Simulation summary

formula  space group  case  theory  remark  γ$_{surf}$ [J/m2]
Cs2SrI4  Pbam  (001) surface  DFT-r2SCAN  -  0.1
GaCd$_2$AgTe$_4$  I$\bar{4}$2m, tetragonal  (0 0 1) slab  r²SCAN+rVV10  -  0.5
K3BiO  P1  (011) surface  DFT-r2SCAN  -  0.2
Ga$_5$Sc$_3$O$_{12}$  P2$_1$/m, monoclinic  (1 0 0) slab  DFT-r2SCAN  -  0.7
half-Heusler SnIrTa  -  (1 0 0) slab  r²SCAN+rVV10  -  2.8
Li$_{53}$N$_{18}$H  P3m1, trigonal  (11$\bar{2}$0) slab  DFT-r2SCAN  -  1.0
ordered Hf$_{0.5}$Ti$_{0.5}$O$_2$  I4$_1$/amd, tetragonal  (1 1 2) slab  DFT-r2SCAN  -  1.1
Ga$_6$HgMg$_{16}$PbAg$_8$S$_{32}$  P$\bar{4}$2m, tetragonal  (1 0 1) slab  DFT-r2SCAN  may be polar  0.6
FeMoN2  P63/mmc  (10-12) surface  DFT-r2SCAN  -  2.3
BaSi2O5  P21/c  (11-1) surface  DFT-r2SCAN  -  0.9
C15 Co$_2$Sc  -  (1 1 0) slab  DFT-r2SCAN  -  2.2
ordered Ge$_{0.5}$Si$_{0.5}$B$_3$  Imma, orthorhombic  (1 3 0) slab  DFT-r2SCAN  -  2.2
ZnMgSiO$_4$  Pnma, orthorhombic  (1 0 1) slab  DFT-r2SCAN  -  1.4
Sn$_3$CdAg$_2$Se$_2$S$_6$  R$\bar{3}$m, rhombohedral  (12$\bar{3}$2) slab  r²SCAN+rVV10  -  0.6
LuRh2B2  I4/mmm  (116) surface  DFT-r2SCAN  -  1.9
B2 AlIr  Pm$\bar{3}$m, cubic  (2 1 0) slab  DFT-r2SCAN  -  2.4